Calculated properties

[harmonic transition-state theory on RPBE//rev-vdW-DF2] step N2H4* + O* → NH2NH* + OH* on Ru(0001) with a preadsorbed O coverage of 11.8 nm⁻², slab area 1.02 × 10⁻¹⁴ cm² per cell (remark: the barrier may be too low, as DFT didn't follow the whole path): log10(k_f/s⁻¹) at 200 °C, per site at unit coverages = 3.7, log10(k_f/s⁻¹) at 300 °C, per site at unit coverages = 5.2, log10(k_f/s⁻¹) at 400 °C, per site at unit coverages = 6.4, log10 of the reverse rate constant in s⁻¹ at 300 °C, per site at unit coverages = 5.2
[harmonic transition-state theory on r²SCAN+rVV10//rev-vdW-DF2] the reaction Ir(hfac)(CO)2* → Ir(hfac)(CO)* + CO* on Ir(211), hfac: hexafluoroacetylacetonate (remark: the same calculation in rev-vdW-DF2 missed its lab check on barriers): log10 of the forward rate coefficient in s⁻¹ at 200 °C = 12.8, log10 of the forward rate coefficient in s⁻¹ at 300 °C = 12.8, log10 of the forward rate coefficient in s⁻¹ at 400 °C = 12.8, log10 of the reverse rate constant in s⁻¹ at 300 °C, per site at unit coverages = 5.1, log10 of the reaction probability per incident gas molecule at 300 °C = 0.0
[harmonic transition-state theory on rev-vdW-DF2] CH3C(C)CH2* dissociation to CH2C(C)CH2* and H* on the Mo/N termination of β-Mo2N(001) (remark: this method missed its lab check on barriers): log10 of the forward rate coefficient in s⁻¹ at 200 °C = 9.9, log10 of the forward rate coefficient in s⁻¹ at 300 °C = 10.4, log10 of the forward rate coefficient in s⁻¹ at 400 °C = 10.7, log10 of the reverse rate constant in s⁻¹ at 300 °C, per site at unit coverages = 4.9
[harmonic transition-state theory on optB88-vdW//rev-vdW-DF2] SiBr2CH3(ads) → SiBrCH3(ads) + Br(ads) on Si-terminated TaSi2(10-12) (remark: the same calculation in rev-vdW-DF2 missed its lab check on barriers): log10 of the forward rate coefficient in s⁻¹ at 200 °C = 11.8, log10 of the forward rate coefficient in s⁻¹ at 300 °C = 11.9, log10 of the forward rate coefficient in s⁻¹ at 400 °C = 11.9, log10 of the reverse rate constant in s⁻¹ at 300 °C, per site at unit coverages = 9.0
[harmonic transition-state theory on r²SCAN+rVV10//rev-vdW-DF2] the reaction AlH3F* → AlH2F* + H* on Al-terminated Al3Ta(110) (remark: the same calculation in rev-vdW-DF2 missed its lab check on barriers; only an estimate, as no saddle converged): log10 of the forward rate coefficient in s⁻¹ at 200 °C = 12.5, log10 of the forward rate coefficient in s⁻¹ at 300 °C = 12.8, log10 of the forward rate coefficient in s⁻¹ at 400 °C = 13.0, log10 of the reverse rate constant in s⁻¹ at 300 °C, per site at unit coverages = 13.1
[harmonic transition-state theory on r²SCAN+rVV10//rev-vdW-DF2] the reaction MoCp(CO)2(NO)* + H* → Mo(CO)2(NO)* + CpH* on Mo(321) (remark: the same calculation in rev-vdW-DF2 missed its lab check on barriers; only an estimate, as no saddle converged; further bonds break past the saddle): log10(k_f/s⁻¹) at 200 °C, per site at unit coverages = 0.3, log10(k_f/s⁻¹) at 300 °C, per site at unit coverages = 2.7, log10(k_f/s⁻¹) at 400 °C, per site at unit coverages = 4.3, log10 of the reverse rate constant in s⁻¹ at 300 °C, per site at unit coverages = 4.6
[harmonic transition-state theory on optB88-vdW//rev-vdW-DF2] CH3O* → HCHO* + H* on C49 TiSi2(021) (Si-terminated, a < c < b setting) (remark: the same calculation in rev-vdW-DF2 missed its lab check on barriers): log10 of the forward rate coefficient in s⁻¹ at 200 °C = -4.9, log10 of the forward rate coefficient in s⁻¹ at 300 °C = -1.9, log10 of the forward rate coefficient in s⁻¹ at 400 °C = 0.1
[harmonic transition-state theory on rev-vdW-DF2] surface reaction AlF(ads) + H(ads) → Al(ads) + HF(ads) on Al/Ir-terminated IrAl(110) (remark: this method missed its lab check on barriers; no saddle was found on the path): log10(k_f/s⁻¹) at 200 °C, per site at unit coverages = -15.0, log10(k_f/s⁻¹) at 300 °C, per site at unit coverages = -10.1, log10(k_f/s⁻¹) at 400 °C, per site at unit coverages = -6.6